DFT results

With r2SCAN+SOC, we obtain for tetragonal MgNiO2 (I41/amd, no. 141) (remark: not the ground state) a net magnetic moment μ of 0.5 μB/atom.

Calculations on trigonal Mn2FeNi9 (P-3m1, no. 164) with HSE06 yield a net magnetic moment μ of 1.4 μB/atom.

With HSE06+D3(BJ), we obtain for rhombohedral vanadium(IV) sulfide (VS2) (R-3m, no. 166) (+1.6% biaxial strain in the (0001) plane) a net magnetic moment μ of 0.3 μB/atom.

With PBEsol, we obtain for tetragonal Y3Co2Ga (P4/mmm, no. 123) (remark: doubtful) a net magnetic moment μ of 0.2 μB/atom.

With AM05+SOC, we obtain for Mn2BiS (R-3m) a net magnetic moment μ of 2.1 μB/atom.

With r2SCAN, we obtain for Co3Pt6Cu2Ni (C2/m) a net magnetic moment μ of 0.7 μB/atom.

Calculations on alpha-Sr2VO4 (I4/mmm) (+2.4% biaxial strain in the (100) plane) with r2SCAN+D3(BJ)-ATM yield a net magnetic moment μ of 0.1 μB/atom.

With r2SCAN, we obtain for cubic VNi (Pm-3m, no. 221) a net magnetic moment μ of 1.2 μB/atom.